When the (100) surface of LaYBC2 in I4mm (11.2 Å film) is calculated with BEEF-vdW, the density of states within about 0.2 eV of the Fermi level is 0.501 states/eV per atom.
We ran SG4 on the (10-10) surface of Mo2CoNi2Si4 in P-3m1 (9.8 Å film) and found that its density of states within about 0.2 eV of the Fermi level is 0.713 states/eV per atom.
When Ba1 Cu2 Rh1 in R3m is calculated with PBEsol, the density of states within about 0.2 eV of the Fermi level is 0.501 states/eV per atom, the mean Fermi velocity is 5.053 10⁵ m/s, the shear modulus (Hill average) is 25.11 GPa, the Young's modulus (Hill average) is 67.16 GPa, the elastic constant C11 is 160.1 GPa and the elastic constant C12 is 62.39 GPa.
When an Al1 Cu4 Y5(101) slab in P4/mmm (film 10.1 angstroms in thickness) is calculated with HSE06 (remark: doubtful), the density of states within about 0.2 eV of the Fermi level is 0.634 states/eV per atom.
When a Ca3 Ge4 Zn2(010) slab in C2/m (film 6.3 angstroms in thickness) is calculated with PBEsol, the density of states within about 0.2 eV of the Fermi level is 0.522 states/eV per atom.
When a (0001) film of Pd3Ni (about 9 Å thick, with Co for the outermost Pd) is calculated with r2SCAN, the density of states within about 0.2 eV of the Fermi level is 1.019 states/eV per atom, the spin polarisation near the Fermi level is -68.14 % and the largest spin moment on one atom is 2.143 μB.
We ran MGGAC on the (001) surface of TiNb in P4/nmm (6.4 Å film) and found that its density of states within about 0.2 eV of the Fermi level is 1.102 states/eV per atom.
When a Ca1 Ni1 Sr1 Zn1(11-20) slab in R3m (film 6.3 angstroms in thickness) is calculated with r2SCAN, the density of states within about 0.2 eV of the Fermi level is 0.682 states/eV per atom.
We ran r2SCAN+D3(BJ)+SOC on a Cu3Au-type Pt3In(111) slab (film 6.9 angstroms in thickness) and found that its density of states within about 0.2 eV of the Fermi level is 0.768 states/eV per atom.
When Ga2 Ni5 Si1 in I4/mmm is calculated with PBEsol, the density of states within about 0.2 eV of the Fermi level is 0.470 states/eV per atom, the shear modulus (Hill average) is 74.47 GPa, the Young's modulus (Hill average) is 199.0 GPa, the elastic constant C11 is 280.3 GPa, the elastic constant C12 is 138.1 GPa and the elastic constant C13 is 183.4 GPa.
We ran r2SCAN on a (010) slab of Mo1 Ta1 W2 (thickness: approx. 11 Å, indexing: ordered cell, substitution: Nb for outermost Mo) and found that its density of states within about 0.2 eV of the Fermi level is 0.636 states/eV per atom.
When an As2 Ba1 Ir1(001) slab in Cmcm (film 9.0 angstroms in thickness) is calculated with r2SCAN+D3(BJ), the density of states within about 0.2 eV of the Fermi level is 0.540 states/eV per atom.
When the (110) surface of TaAu5 in C2/m (11.1 Å film) is calculated with r2SCAN+rVV10, the density of states within about 0.2 eV of the Fermi level is 0.470 states/eV per atom.
When a (100) slab of In5 Nb2 (around 10 Å in thickness) is calculated with mBEEF, the density of states within about 0.2 eV of the Fermi level is 0.815 states/eV per atom.
We ran r2SCAN on a Ni4 Pd1(110) slab in I4/mmm (film 9.0 angstroms in thickness) and found that its density of states within about 0.2 eV of the Fermi level is 1.222 states/eV per atom, its spin polarisation near the Fermi level is -73.83 % and its largest spin moment on one atom is 0.940 μB.
When the (10-10) surface of TiNb2Mo4Al in R-3m (5.2 Å film) is calculated with HSE06, the density of states within about 0.2 eV of the Fermi level is 0.683 states/eV per atom.
When Co4 Ga3 Hf2 in C2/m is calculated with PBEsol, the density of states within about 0.2 eV of the Fermi level is 0.499 states/eV per atom, the spin polarisation near the Fermi level is 43.32 %, the shear modulus (Hill average) is 69.75 GPa, the Young's modulus (Hill average) is 183.5 GPa, the largest spin moment on one atom is 0.478 μB and the Poisson's ratio (Hill average) is 0.316.
When a (100) slab of Ga1 Si2 Y2 (thickness ≈ 8 Å, indices referred to the ordered cell) is calculated with PBEsol, the density of states within about 0.2 eV of the Fermi level is 0.622 states/eV per atom.
We ran GAM on an Au3 In5 Sb1(010) slab in Imm2 (film 13.9 angstroms in thickness) (remark: doubtful) and found that its density of states within about 0.2 eV of the Fermi level is 0.456 states/eV per atom.
When the (100) surface of LaCoAl in Pbcm (11.1 Å film) is calculated with HSE06, the density of states within about 0.2 eV of the Fermi level is 0.518 states/eV per atom.
When a two-dimensional structure of ordered Hf0.5Ti0.5Te2 in P2/m (number of layers: 1) is calculated with optB88-vdW (remark: doubtful), the density of states within about 0.2 eV of the Fermi level is 0.315 states/eV per atom.
We ran HSE03 on Al3 Ni2 Pd1 in P4/mmm and found that its density of states within about 0.2 eV of the Fermi level is 0.303 states/eV per atom.
We ran vdW-DF-cx on a two-dimensional structure of Hf1 Sc1 Te4 in P2/m (3 layers thick) and found that its density of states within about 0.2 eV of the Fermi level is 0.367 states/eV per atom.
We ran PBEsol on a Ba2 Lu1 O6 W1(110) slab in Fm-3m (film 11.7 angstroms in thickness) and found that its density of states within about 0.2 eV of the Fermi level is 0.391 states/eV per atom.